Formula & System & Functional & Remark & Quadrupole coupling C_Q of ¹⁷O [MHz] \\
\hline
amorphous-phase InGaZnO4 & O atom (bonded to 2 Ga and 1 Zn; 3.69 Å from the defect) at an O vacancy holding one H (charge +1; as H on metal; the missing O was bonded to 3 In and 1 Zn; nearest metals In at 2.1 Å, In at 2.3 Å, In at 2.4 Å, Zn at 2.4 Å and Zn at 3.0 Å) & HSE06 on r2SCAN geometries & such values missed their lab check; a learned potential made the glass & 3.99 \\